Calculated properties

Compound, Case, Functional, Remark, Reactive adsorption energy from the gas (negative if exothermic) [eV]
"SiMe4 adsorbed on chlorinated rutile TiO2(110), with 2.6 terminal Cl and 2.6 bridging Cl per nm²", "coverage 0.87 per nm², reacted: split into SiC2H6 (on Cl and O) and C2H6 (unbound), 2 Si-C bonds opened and 1 C-C bond formed", ωB97M-V//r2SCAN+rVV10, not checked against measurements; depends on the slab's thickness; other products may be lower, -0.50